DFT results

- Mn₂La₂N₃Cl₃ (P6̄m2): r2SCAN density of states within about 0.2 eV of the Fermi level 0.161 states/eV per atom, spin polarisation near the Fermi level 11.68 %, largest spin moment on one atom 4.138 μB
- GaIn₂Sc₂N₅ (R3m), +2% [0001] uniaxial strain: PBEsol mean transverse strain -0.371 %
- SnGeTe₂ (Cm): GW (G₀W₀@PBE) calculated smallest direct gap 0.610 eV
- In₇P₄As₃ (R3m): PET-OMat-S (machine-learned potential) formation energy -0.23 eV/atom
- La₂MgGe₂ (P4/mbm): PBEsol volume 25.2 Å³/atom
- cubic NbC: PW91 density of states within about 0.2 eV of the Fermi level 0.384 states/eV per atom, mean Fermi velocity 7.779 10⁵ m/s
- TiWO₄ (Pnc2), -2.4% [100] uniaxial strain: r2SCAN calculated band gap 0.00 eV
- Si₄GeC₃ (P4̄3m), under biaxial strain of +3% in the (001) plane: PBEsol energy relative to the unstrained cell 18.99 meV/atom, mean in-plane stress, positive in tension 8.128 GPa